Computed values

hydroxylated β-Ga2O3(010) surface (5.8 terminal OH nm⁻², 5.8 bridging OH nm⁻²), reaction OH* + HCOOH → O2CH* + H2O (surface group's replacement), lateral cell area of 1.37 nm²; rev-vdW-DF2//r²SCAN+rVV10 (remark: not checked against measurements; no saddle was found; the barrier from the intact adsorbed state is unknown); effective energy barrier including the desorption step (largest climb from any state to any later state) 0.69 eV
(100) LiF, ligand transfer F* + SiHCl(CH3)2 → H* + SiFCl(CH3)2, which hands H to a top Li atom (originally bonded to 5 F), A = 1.18 nm² per surface cell; rev-vdW-DF2//r²SCAN+rVV10 (remark: r2SCAN+rVV10 missed its lab check on barriers; a lower path may exist; a surface atom is also pulled from its site; the product has a lower form; the saddle may be that of another motion); overall activation barrier including product desorption (maximum energy increase from any state to a subsequent one) 3.24 eV
(10-14) CoCl2, ligand transfer Cl* + H(Me2amd) → Me2amd* + HCl (Me2amd = N,N'-dimethylacetamidinate), which hands Me2amd to a top Co atom (originally bonded to 5 Cl), A = 1.49 nm² per surface cell; HSE06-D3(BJ)//r²SCAN+rVV10 (remark: r2SCAN+rVV10 missed its lab check on barriers; a lower path may exist; the product has a lower form; the saddle may be that of another motion); overall activation barrier including product desorption (maximum energy increase from any state to a subsequent one) 2.33 eV
Ge(111), with one H on each top Ge atom, etch step (*Ge)SiCl3 + H(g) → *Ge• + SiHCl3(g) (H• breaking the last Si-Ge back bond, from the Si side), 1.25 nm² cell; HSE06-D3(BJ)//r²SCAN+rVV10 with a CCSD(T) cluster correction (remark: this method missed its lab check on barriers; no saddle was found; semilocal DFT tends to lower or remove radicals' barriers); overall activation barrier including product desorption (maximum energy increase from any state to a subsequent one) 0.42 eV
F diffusion away from the bulk at the Sc-terminated ScSi(010) surface, lattice axes ordered c < a < b, the least strongly bound of 10.3 F/nm² adsorbed atoms (6 per cell), the others staying on the surface, from its preferred site 2.15 to 4.3 Å below the surface up to its preferred site in the top 2.15 Å; RPBE on rescaled rev-vdW-DF2 geometries (remark: not checked against measurements; a whole plane shifted sideways, so it may depend on the slab's size; the saddle leads to a state with a displaced host atom; the saddle leads to a state with another adatom moved); overall electronic energy barrier (w/o ZPVE) 0.88 eV
inward diffusion of B at the Al-terminated γ-TiAl(110) surface, indices of the four-atom cell, 1.5 B atoms/nm², from its most stable site on the surface to that up to 2.15 Å deep; BEEF-vdW on rescaled rev-vdW-DF2 geometries (remark: not checked against measurements); overall electronic energy barrier (w/o ZPVE) 1.10 eV
outward diffusion of F at the stepped Mo(321) surface, the most weakly bound atom of an adsorbed layer of 10.8 F atoms/nm² (6 per cell), with the others left on the surface, from its most stable site up to 2.15 Å deep to that on the surface; rev-vdW-DF2 (remark: not checked against measurements; a lower route may have been missed); overall electronic energy barrier (w/o ZPVE) 0.26 eV; ZPE(TS) − ZPE(IS) -0.01 eV; frequency prefactor evaluated at 300 °C 5.2e+12 s⁻¹
amorphous SiO2 with 1.4 free OH per nm², etch step (*O)3Si(OH) + HF(g) + NH3(g) → (*O)2SiF(OH) + *OH + NH3(g) (HF breaking the Si-O back bond, with NH3 as the proton's relay), at the Si that starts bonded to O at 1.62, O at 1.63, O at 1.65 and O at 1.66 Å, whose 1.66 Å bond breaks, 1.45 nm² cell; HSE06-D3(BJ)//r²SCAN+rVV10 (remark: r2SCAN+rVV10 missed its lab check on barriers; a higher saddle may lie on the way; one patch of a glass that a learned potential made; one site of one small amorphous model; other bonds change too; the saddle covers only a later part of the step; the saddle may be that of another motion; the surface is metastable, as it has a lower form); overall Ea (max. rise from any state to a later one, incl. desorption) 0.77 eV
Al2O3(1-102) (α phase) with a hydroxylated surface of 4.1 terminal and 4.1 bridging OH per square nanometre, etch step *Al + *OH + HF(g) → *Al-F + H2O(g) (HF turning OH into H2O), 1.22 nm² slab model; RPBE//r²SCAN+rVV10 (remark: not checked against measurements; a better way to the gas may need less; no saddle was found); overall Ea (max. rise from any state to a later one, incl. desorption) 1.04 eV
out-diffusion of nitrogen at the (100) face of tungsten, N coverage 1.2 nm⁻², lowest-energy subsurface site (depth ≤ 2.15 Å) → lowest-energy adsorption site; RPBE on rescaled rev-vdW-DF2 geometries (remark: the same calculation in rev-vdW-DF2 missed its lab check); overall electronic energy barrier (w/o ZPVE) 1.95 eV
F penetration into Nb(110), 1.6 F atoms/nm², from the lowest-energy site within 2.15 Å below the surface to the lowest-energy site at a depth of 2.15–4.3 Å; RPBE on rescaled rev-vdW-DF2 geometries (remark: not checked against measurements; a lower minimum on the outer side makes the barrier from there higher); overall electronic energy barrier (w/o ZPVE) 0.01 eV
outward diffusion of H at the Si/Ti-terminated Ti5Si3(0001) surface, 2.1 H atoms/nm², from its most stable site 2.15 to 4.3 Å deep to that up to 2.15 Å deep; BEEF-vdW on rescaled rev-vdW-DF2 geometries (remark: not checked against measurements); overall electronic energy barrier (w/o ZPVE) 0.41 eV